Computed values

Si-terminated NbSi2(10-12) surface with one Si atom at 4.1 Å depth replaced by C | rev-vdW-DF2 (remark: this method missed its lab check on pure metals) | formation energy of substitutional C at the Si site with respect to CH4(g) − 2 H2(g) and Si(s): 4.17 eV
substitutional In at a top-layer Al site of the Al-terminated γ-TiAl(110) surface, indices of the four-atom cell | RPBE on rescaled rev-vdW-DF2 geometries (remark: the same calculation in rev-vdW-DF2 missed its lab check on pure metals) | substitution energy of In for Al (In referenced to gas-phase InH3 minus 3/2 H2, Al to solid Al): -1.80 eV | energy change on moving the impurity to this site from an equivalent site 5.5 Å below the surface: -0.81 eV